First-principles data

surface step Al(CH3)3* + TaCl5* → Al(CH3)3Cl* + TaCl4* on the aluminum-terminated (110) face of Al3Ta | rev-vdW-DF2 (remark: this method missed its lab check; further bonds break past the saddle) | ETS − EIS, with the reactants adsorbed separately as the initial state 0.52 eV
Langmuir–Hinshelwood step Ti(CH3CH(CH2)CH3)I3(ad) + H(ad) → TiI3(ad) + CH3CH(CH3)CH3(ad) on Al3Ti(110) with Al termination | rev-vdW-DF2 (remark: this method missed its lab check; the path may rise further; only an estimate, as no saddle converged) | ETS − EIS, with the reactants adsorbed separately as the initial state 0.74 eV